First-principles data

According to optB86b-vdW, Hf4Mg2CN (No. 164) has a density of states within about 0.2 eV of the Fermi level of 0.584 states/eV per atom.
At the DFT-HSE06 level, SnAlV6 (No. 200) shows a density of states within about 0.2 eV of the Fermi level of 1.232 states/eV per atom.